DFT results

Q: What does DFT (PBE) give for BaSrHfZrO6 (F-43m)?
A: The lattice parameter along the a axis is 8.379 Å, the crystallographic density Dx is 6.668 g/cm³ and the average nearest-neighbor distance ⟨dNN⟩ is 2.265 Å.

Q: What does DFT (PBEsol) give for GaAlN2 (P3m1) (+2% biaxial strain in the (0001) plane)?
A: The lattice parameter along the a axis is 3.209 Å, the unit cell dimension c is 15.12 Å, the crystallographic density Dx is 4.607 g/cm³, the average nearest-neighbor distance ⟨dNN⟩ is 1.925 Å, the minimum distance from N to its nearest neighbors is 1.901 Å and the maximum first-shell bond length around nitrogen is 1.968 Å.

Q: What does PBE+D3(BJ) give for ZrSnO₄ (P3̄m1) (biaxially strained by +1.5% in the (0001) plane)?
A: The lattice parameter along the a axis is 3.295 Å, the unit cell dimension c is 9.049 Å, the crystallographic density Dx is 5.346 g/cm³, the average nearest-neighbor distance ⟨dNN⟩ is 2.133 Å, the minimum distance from Sn to its nearest neighbors is 2.140 Å and the maximum first-shell bond length around tin is 2.140 Å.

Task: estimate the DFT (PBEsol) result for LiNiOS (R3m) (at a pressure of 8 GPa).
Answer: lattice parameter along the a axis 2.984 Å, unit cell dimension c 15.78 Å, crystallographic density Dx 4.654 g/cm³ and average nearest-neighbor distance ⟨dNN⟩ 2.020 Å

Q: What does DFT (PBEsol) give for gamma-Si3N4 (Fd-3m) (at 1.5 GPa)?
A: The lattice parameter along the a axis is 7.734 Å, the crystallographic density Dx is 4.028 g/cm³, the average nearest-neighbor distance ⟨dNN⟩ is 1.804 Å, the minimum distance from N to its nearest neighbors is 1.774 Å, the maximum first-shell bond length around nitrogen is 1.878 Å and the relative change in volume ΔV/V0 is -0.481 %.
Measurements on Si3N4 (cubic spinel, Fd-3m) at ambient pressure find a density of 4 g/cm³ (X-ray density, X-ray diffraction). Measurements on Si3N4 (γ, Fd-3m) at ambient pressure find a = 7.8 Å (powder, X-ray diffraction).

Task: estimate the DFT (PBE) result for LiScF₄ (R3̄m).
Answer: lattice parameter along the a axis 3.719 Å, unit cell dimension c 17.26 Å, crystallographic density Dx 3.082 g/cm³, average nearest-neighbor distance ⟨dNN⟩ 2.120 Å, minimum distance from Li to its nearest neighbors 2.321 Å and maximum first-shell bond length around lithium 2.360 Å

Task: estimate the DFT (PBEsol) result for SnGeSiN₄ (Pm) (+0.5% axial strain in the [100] direction).
Answer: lattice parameter along the a axis 7.988 Å, lattice constant b 3.123 Å, unit cell dimension c 8.091 Å, crystallographic density Dx 5.123 g/cm³, average nearest-neighbor distance ⟨dNN⟩ 1.829 Å and minimum distance from Ge to its nearest neighbors 1.813 Å

Task: estimate the DFT (PBEsol) result for Ca₂Cd₂AlAs (P6̄) (biaxially strained by -0.5% in the (0001) plane).
Answer: lattice parameter along the a axis 7.399 Å, unit cell dimension c 8.715 Å, crystallographic density Dx 4.907 g/cm³, average nearest-neighbor distance ⟨dNN⟩ 2.867 Å, minimum distance from Al to its nearest neighbors 2.721 Å and maximum first-shell bond length around aluminum 3.136 Å

Q: What does DFT (PBEsol) give for Pb₃SnS₄ (P4/mmm) (biaxially strained by +1.6% in the (110) plane)?
A: The lattice parameter along the a axis is 4.170 Å, the unit cell dimension c is 11.95 Å, the crystallographic density Dx is 6.944 g/cm³ and the relative change in the (110) interplanar spacing is -0.326 %.

Q: What does DFT (PBE) give for a sheet of HfSnS4?
A: The lattice parameter along the a axis is 3.664 Å, the lattice constant b is 6.440 Å, the average nearest-neighbor distance ⟨dNN⟩ is 2.565 Å and the separation of the outermost nuclei along the surface normal is 2.927 Å.

Q: What does r2SCAN meta-GGA give for HfP₂S₆ (Fdd2) (biaxially strained by -0.5% in the (001) plane)?
A: The lattice parameter along the a axis is 7.932 Å, the lattice constant b is 11.37 Å, the unit cell dimension c is 21.71 Å, the crystallographic density Dx is 2.936 g/cm³, the average nearest-neighbor distance ⟨dNN⟩ is 2.077 Å and the minimum distance from S to its nearest neighbors is 2.013 Å.

Task: estimate the DFT (PBE) result for MgCd₃Zn₄O₈ (P3m1).
Answer: lattice parameter along the a axis 3.397 Å, unit cell dimension c 22.43 Å, crystallographic density Dx 5.562 g/cm³, average nearest-neighbor distance ⟨dNN⟩ 2.030 Å, minimum distance from Cd to its nearest neighbors 2.180 Å and maximum first-shell bond length around cadmium 2.240 Å

Task: estimate the DFT (PBEsol) result for AgAl (R3̄m) (biaxially strained by +2.4% in the (0001) plane).
Answer: lattice parameter along the a axis 2.990 Å, unit cell dimension c 12.98 Å, crystallographic density Dx 6.683 g/cm³, average nearest-neighbor distance ⟨dNN⟩ 2.768 Å, minimum distance from Ag to its nearest neighbors 2.768 Å and maximum first-shell bond length around silver 2.990 Å

Task: estimate the DFT (PBEsol) result for Ga7As6Sb (I-4m2) (+1.6% biaxial strain in the (001) plane).
Answer: lattice parameter along the a axis 4.121 Å, unit cell dimension c 39.37 Å, crystallographic density Dx 5.261 g/cm³, average nearest-neighbor distance ⟨dNN⟩ 2.486 Å, minimum distance from Sb to its nearest neighbors 2.601 Å and maximum first-shell bond length around antimony 2.601 Å

Q: What does DFT (PBEsol) give for TlIn2P3 (P3m1) (+3% uniaxial strain along [1-100])?
A: The lattice parameter along the a axis is 4.272 Å, the unit cell dimension c is 10.20 Å, the crystallographic density Dx is 5.545 g/cm³, the average nearest-neighbor distance ⟨dNN⟩ is 2.559 Å, the minimum distance from P to its nearest neighbors is 2.544 Å and the maximum first-shell bond length around phosphorus is 2.603 Å.

Q: What does r2SCAN meta-GGA give for Ag₃In₄ (I4/mmm) (+0.75% axial strain in the [001] direction)?
A: The lattice parameter along the a axis is 3.345 Å, the unit cell dimension c is 27.51 Å, the crystallographic density Dx is 8.447 g/cm³, the average nearest-neighbor distance ⟨dNN⟩ is 3.009 Å, the minimum distance from In to its nearest neighbors is 2.964 Å and the maximum first-shell bond length around indium is 3.374 Å.